{"formula": "MgAgAs-type LuPtSb", "xc": "DFT (r2SCAN)", "electron density of states mass [m_e]": 0.027, "effective density of conduction states at 300 K [per cm³]": 1.1e+17, "distance to the next conduction band [eV]": 1.45, "hole mass [m_e]": 0.21, "hole density of states mass [m_e]": 0.73, "effective density of valence states at 300 K [per cm³]": 1.6e+19}
{"formula": "Ni2RhPt5", "sg": "Pbam, No. 55", "xc": "DFT (r2SCAN)", "net magnetic moment [μB per atom]": 0.4}
{"formula": "RbTi2Cl6", "sg": "C2/m", "xc": "r2SCAN+U+rVV10 shifted to the HSE06 gap", "refractive index at long wavelengths": 2.08, "electronic permittivity": 4.31, "refractive index at 589 nm": 1.59, "birefringence at long wavelengths": 0.871, "birefringence at 589 nm": 0.608, "onset of direct absorption at 1 per μm [eV]": 0.99}
{"formula": "CaAgW2O8", "sg": "P-1, No. 2", "xc": "hybrid DFT (HSE06)", "sizes of the largest moments within atomic spheres (Ag) [μB]": 0.49}
{"formula": "Rb2FeCl2F2", "sg": "C2/m, No. 12", "xc": "r2SCAN+U shifted to the HSE06 gap", "refractive index at 589 nm (at 13° from a)": 1.60, "refractive index at 589 nm (at 17° from c)": 1.64, "refractive index at 589 nm (along b)": 1.66}
{"formula": "Hf2Zn2Ga", "sg": "Cmmm, No. 65", "xc": "DFT (r2SCAN)", "absorption of a small sphere in water (400 to 700 nm) [μm²/μm³]": 13, "absorption of a small sphere in water (700 to 1350 nm) [μm²/μm³]": 5.3}
{"formula": "MgFeV(P2O7)2", "sg": "P1, No. 1", "xc": "r2SCAN+U", "mean Bader basin volume (Mg) [Å³]": 5.1, "mean Bader basin volume (Fe) [Å³]": 8.7, "mean Bader basin volume (V) [Å³]": 8.0, "mean Bader basin volume (P) [Å³]": 2.8, "mean Bader basin volume (O) [Å³]": 15.7}
{"formula": "LaSc2Au3", "sg": "P4/mmm, No. 123", "xc": "DFT (r2SCAN)", "permittivity at 633 nm (ε1)": -3.2, "permittivity at 633 nm (ε2)": 9.5}
{"formula": "Sr8SbAs5", "sg": "I-4", "xc": "r2SCAN+rVV10", "theoretical band gap [eV]": 0.0}
{"formula": "Y2AgIn3", "sg": "Fmmm, No. 69", "xc": "DFT (r2SCAN)", "states at the Fermi level per eV per atom of its element (Y 4d)": 0.94, "states at the Fermi level per eV per atom of its element (Ag 4d)": 0.077, "states at the Fermi level per eV per atom of its element (In 5s)": 0.016, "states at the Fermi level per eV per atom of its element (In 5p)": 0.30}
{"formula": "Sc6PdPt5", "sg": "Cmmm", "xc": "DFT (r2SCAN)", "colour CIELAB (L*)": 78, "colour CIELAB (a*)": -7, "colour CIELAB (b*)": 42, "colour CIELAB (C*)": 42}
{"formula": "shortite Na2Ca2(CO3)3", "xc": "DFT (r2SCAN)", "electron density of states mass [m_e]": 0.75, "effective density of conduction states at 300 K [per cm³]": 1.6e+19, "distance to the next conduction band [eV]": 0.55, "hole mass [m_e]": 3.0, "hole density of states mass [m_e]": 3.5, "effective density of valence states at 300 K [per cm³]": 1.6e+20}
{"formula": "TiMo6", "sg": "R-3m, No. 166", "xc": "DFT (r2SCAN)", "absorption of a small sphere in water (400 to 700 nm) [μm²/μm³]": 9.8, "absorption of a small sphere in water (700 to 1350 nm) [μm²/μm³]": 3.2}
{"formula": "Nb2WSe2S4", "sg": "Cm, No. 8", "xc": "r2SCAN+rVV10", "elastic constant (C11) [GPa]": 190, "elastic constant (C12) [GPa]": 54.4, "elastic constant (C13) [GPa]": 11.2, "elastic constant (C22) [GPa]": 194, "elastic constant (C23) [GPa]": 10.3, "elastic constant (C33) [GPa]": 50.2}
{"formula": "FrLiPbO3", "sg": "P2_1/m, No. 11", "xc": "DFT (r2SCAN)", "field gradient Vzz (Fr) [×10²¹ V/m²]": -25.3, "field gradient's asymmetry (Fr)": 0.09, "field gradient Vzz (Li) [×10²¹ V/m²]": -0.114, "field gradient's asymmetry (Li)": 0.92, "quadrupole coupling size (Li) [MHz]": 0.111, "highest NQR line (Li) [MHz]": 0.063}
{"formula": "AuSn4Se2S", "sg": "P2/m, No. 10", "xc": "r2SCAN+rVV10", "formation energy [eV per atom]": -0.3}
{"formula": "Au2BiTe", "sg": "R-3m, No. 166", "xc": "r2SCAN+rVV10", "shear modulus [GPa]": 18.5, "Young's modulus [GPa]": 51.9, "Poisson ratio": 0.40, "density [g/cm³]": 12.4, "hydrostatic bulk modulus [GPa]": 89.2, "universal anisotropy index": 13}
{"formula": "Sc6MoAs2", "sg": "P-62m, No. 189", "xc": "DFT (r2SCAN)", "plasma frequency [eV]": 1.04, "rms Fermi velocity [×10⁵ m/s]": 1.45, "resistivity times mean free path [×10⁻¹⁶ Ω m²]": 72.1, "lowest plasma frequency [eV]": 0.86, "highest plasma frequency [eV]": 1.12, "resistivity times mean free path along best axis [×10⁻¹⁶ Ω m²]": 61.7}
{"formula": "C30H22Cl6N6Pd", "sg": "P-1", "xc": "r2SCAN+rVV10", "nearest neighbours (C–H) [Å]": 1.08, "nearest neighbours (C–N) [Å]": 1.33, "nearest neighbours (C–C) [Å]": 1.38, "nearest neighbours (C–Cl) [Å]": 1.77, "nearest neighbours (Pd–N) [Å]": 2.01}
{"formula": "SrGdAgTe3", "sg": "Cmcm, No. 63", "xc": "r2SCAN+rVV10", "nearest neighbours (Ag–Te) [Å]": 2.78, "nearest neighbours (Gd–Te) [Å]": 3.12, "nearest neighbours (Sr–Te) [Å]": 3.33}
{"formula": "C14H12F2MnO6", "sg": "P21/c", "xc": "r2SCAN+rVV10", "bulk modulus [GPa]": 21}
{"formula": "V5Mn6Ge", "sg": "Cmmm, No. 65", "xc": "DFT (r2SCAN)", "plasma frequency [eV]": 3.09, "rms Fermi velocity [×10⁵ m/s]": 3.57, "resistivity times mean free path [×10⁻¹⁶ Ω m²]": 20.4, "lowest plasma frequency [eV]": 3.00, "highest plasma frequency [eV]": 3.25, "resistivity times mean free path along best axis [×10⁻¹⁶ Ω m²]": 18.2}
{"formula": "ScAg4Zn5", "sg": "P4/mmm, No. 123", "xc": "DFT (r2SCAN)", "net magnetic moment [μB per atom]": 0.0}
{"formula": "BaMg4AuZn2", "sg": "R-3m, No. 166", "xc": "DFT (r2SCAN)", "unscreened plasma energy of free electrons [eV]": 4.68, "least unscreened plasma energy over polarisations [eV]": 2.54, "lowest plasmon [eV]": 9.54, "plasmonic quality −ε1/ε2 at 633 nm": 0.44, "sunlight absorbed by an opaque piece [%]": 27, "daylight through a 10 nm film [%]": 20}